Calculated properties

monoclinic Zn<sub>8</sub>AuAg<sub>2</sub> (space group C2/m, No. 12)
functional: DFT (r2SCAN)
400–700 nm absorption cross section per volume of a sphere in water in the small-particle limit: 9.5 μm²/μm³
700–1350 nm absorption cross section per volume of a sphere in water in the small-particle limit: 2.8 μm²/μm³

tetragonal Ti<sub>5</sub>Si<sub>2</sub>Bi (space group I4/mcm, No. 140)
functional: DFT (r2SCAN)
400–700 nm absorption cross section per volume of a sphere in water in the small-particle limit: 15 μm²/μm³
700–1350 nm absorption cross section per volume of a sphere in water in the small-particle limit: 6.2 μm²/μm³

tetragonal Ni<sub>2</sub>HfLa (space group P4/mmm, No. 123)
functional: DFT (r2SCAN)
400–700 nm absorption cross section per volume of a sphere in water in the small-particle limit: 17 μm²/μm³
700–1350 nm absorption cross section per volume of a sphere in water in the small-particle limit: 6.3 μm²/μm³

orthorhombic Ga<sub>3</sub>NiY (space group Pnma, No. 62)
functional: DFT (r2SCAN)
400–700 nm absorption cross section per volume of a sphere in water in the small-particle limit: 13 μm²/μm³
700–1350 nm absorption cross section per volume of a sphere in water in the small-particle limit: 5.6 μm²/μm³

hexagonal Al<sub>2</sub>AuPtTi<sub>2</sub> (space group P-6m2, No. 187)
functional: DFT (r2SCAN)
400–700 nm absorption cross section per volume of a sphere in water in the small-particle limit: 17 μm²/μm³
700–1350 nm absorption cross section per volume of a sphere in water in the small-particle limit: 5.1 μm²/μm³

cubic Al<sub>4</sub>Fe<sub>7</sub>Ge<sub>6</sub> (space group Im-3m, No. 229)
functional: DFT (r2SCAN)
400–700 nm absorption cross section per volume of a sphere in water in the small-particle limit: 11 μm²/μm³
700–1350 nm absorption cross section per volume of a sphere in water in the small-particle limit: 3.6 μm²/μm³

SrAg2Au (space group R3m)
functional: DFT (r2SCAN)
400–700 nm absorption cross section per volume of a sphere in water in the small-particle limit: 36 μm²/μm³
700–1350 nm absorption cross section per volume of a sphere in water in the small-particle limit: 5.2 μm²/μm³

tetragonal InNbCo<sub>2</sub> (space group P4/mmm, No. 123)
functional: DFT (r2SCAN)
400–700 nm absorption cross section per volume of a sphere in water in the small-particle limit: 8.6 μm²/μm³
700–1350 nm absorption cross section per volume of a sphere in water in the small-particle limit: 3.5 μm²/μm³